Calculated properties

r2SCAN+rVV10 gives InHf2GeTe2 [P-4m2] a shear modulus of 68 GPa and a Young's modulus of 166 GPa.
an independent-particle absorption spectrum (r2SCAN, shifted to HSE06's gap) predicts that tetragonal LiBaAl3N4 [P42/m, No. 84] (gap: HSE06, wavelength: 589, thickness: 500) has a calculated height of the onset of absorption above the band gap of 0.25 eV, a refractive index at 589 nm of 2.22 and a birefringence at 589 nm of 0.065.
B3LYP gives stannite Cu2ZnGeS4 [I-42m, No. 121] a volume of 20 Å³/atom.
DFT (r2SCAN) predicts that monoclinic Hf2OsSi2 [C2/m, No. 12] has a formation energy of -0.8 eV/atom.
DFT (r2SCAN) predicts that interstitial hydrogen in orthorhombic Re23OsAl24Si24 [Amm2, No. 38] has a binding energy of one added H atom of -1.55 eV, a volume that one added H atom takes up of 3.5 Å³ and a change of the cell's net moment with one H atom added of 0.00 μB.
DFT (r2SCAN) predicts that Rb3GdMgHfO6 [C2] has a shear modulus of 51 GPa and a Young's modulus of 130 GPa.
DFT (r2SCAN) predicts that monoclinic Se4S [C2, No. 5] has a formation energy of 0.0 eV/atom.
DFT (r2SCAN) predicts that hexagonal Nb2Fe9Ni3P7 [P-6, No. 174] (remark: the magnetic order is undecided) has a magnetic moment of 0.3 μB/atom.
hybrid DFT (HSE06) predicts that CdAl3SiN5 [P21] has a volume of 11 Å³/atom.
DFT (r2SCAN) predicts that tetragonal Co5ZnGa4 [P4/mmm, No. 123] has a shear modulus of 95 GPa and a Young's modulus of 238 GPa.
r2SCAN+rVV10 gives a (10-11) slab of trigonal NdAgCl4 [P3, No. 143] a surface energy of 0.4 J/m2.
DFT (r2SCAN) predicts that a neutral O vacancy in TaNb38O40 [P1] has a change of the net moment by a vacancy of 0.00 μB.
hybrid DFT (HSE06) predicts that trigonal Na2SrO2 [P-3m1, No. 164] has a calculated least direct gap of 4.30 eV.
r2SCAN+U predicts that FeAsO3 [R-3] has a formation energy of -1.5 eV/atom.
DFT (r2SCAN) gives a (10-11) slab of hexagonal NbP [P63/mmc, No. 194] a surface energy of 2.1 J/m2.
DFT (r2SCAN) predicts that tetragonal Ra2InSb2F [P42/mcm, No. 132] has a magnetic moment of 0.0 μB/atom.